Calculated properties

crystal & space group & case & functional & remark & result \\
\hline
GaAgS$_2$ & Pna2$_1$ & fluorine substituting for sulfur, Wyckoff position 4a (0.1, 0.14, 0.61) & r²SCAN with HSE06 band edges & - & transition level (-/+) above E$_v$ 1.87 eV; transition level (-/+) below E$_c$ 0.52 eV \\
BaSr4Au2O8 & I4/mmm & interstitial H & r²SCAN with HSE06 band edges & - & donor level (0/+) above E$_v$ 2.10 eV; donor ionization energy (0/+) 0.91 eV \\
RbNdMo2O8 & Pbcn & Mo on Nd's site & DD-RSH-CAM & 4f levels left out & acceptor ionization energy (-/0) 6.89 eV; acceptor level (-/0) below E$_c$ 0.26 eV \\
monoclinic HfO$_2$ & P2$_1$/c & defect pair of carbon substituting for oxygen and sulfur substituting for oxygen & HSE06 & C_O–S_O(+4) may not be converged; a level of C_O–S_O may be missing & transition level (2+/4+) above E$_v$ 2.49 eV; transition level (2+/4+) below E$_c$ 3.20 eV \\
beta-Si$_3$N$_4$ & - & defect pair of a silicon-on-nitrogen antisite defect and a silicon-on-nitrogen antisite defect & r2SCAN & Si_N–Si_N(-4) may not be converged; some electrons of Si_N–Si_N(-4) may be the host's own & transition level (4-/2-) above E$_v$ 4.87 eV \\
CuBiOSe & P4/nmm & fluorine substituting for oxygen & HSE06 & - & donor level (0/+) above E$_v$ 1.13 eV; donor ionization energy (0/+) 0.00 eV \\
wurtzite AlN & P63mc & B on Al's site next to interstitial H & PBE0 & - & transition level (-/+) above E$_v$ 4.32 eV \\
BiPS$_4$ & Ibca & sulfur-on-bismuth antisite defect, Wyckoff 8e, x = 0, y = 0.25, z = 0.11 & HSE06 & - & transition level (-/+) above E$_v$ 0.72 eV; transition level (-/+) below E$_c$ 1.57 eV \\
DyPSe3S & P-1 & interstitial S & HSE06 & 4f levels left out & double donor level (+/2+) above E$_v$ 0.13 eV; double donor level (+/2+) below E$_c$ 2.00 eV; donor level (0/+) above E$_v$ 0.19 eV; donor ionization energy (0/+) 1.94 eV \\
NH$_4$CsF$_2$ & Pnma & fluorine interstitial & HSE06 & - & donor level (0/+) above E$_v$ 2.54 eV; donor ionization energy (0/+) 5.18 eV; acceptor ionization energy (-/0) 2.81 eV; acceptor level (-/0) below E$_c$ 4.91 eV \\
Cd3ZnTe4 & P-43m & Li on Cd's site & HSE06 & - & acceptor ionization energy (-/0) 0.08 eV; acceptor level (-/0) below E$_c$ 1.63 eV \\
ScInB$_2$O$_6$ & R$\bar{3}$ & magnesium substituting for scandium & r²SCAN with HSE06 band edges & further charges may be stable & acceptor ionization energy (-/0) 1.27 eV; acceptor level (-/0) below E$_c$ 4.71 eV \\
HgCd2Te2Se & Cmc21 & Te vacancy & r²SCAN+rVV10 with HSE06 band edges & further charges may be stable & transition level (0/2+) above E$_v$ 0.44 eV; transition level (0/2+) below E$_c$ 0.57 eV \\
AlInAg$_2$O$_4$ & P$\bar{3}$m1 & silver vacancy defect & r²SCAN with HSE06 band edges & further charges may be stable & acceptor ionization energy (-/0) 0.27 eV; acceptor level (-/0) below E$_c$ 1.78 eV \\
Ag$_2$SO$_3$ & P2$_1$/c & sodium substituting for silver, Wyckoff 4e, x = 0.07, y = 0.02, z = 0.2 & r²SCAN with HSE06 band edges & - & transition level (2-/0) above E$_v$ 2.94 eV; transition level (2-/0) below E$_c$ 0.57 eV \\
Be$_2$ZnS$_3$ & Fdd2 & hydrogen interstitial defect & DD-RSH-CAM & - & transition level (-/+) above E$_v$ 2.69 eV; transition level (-/+) below E$_c$ 1.99 eV \\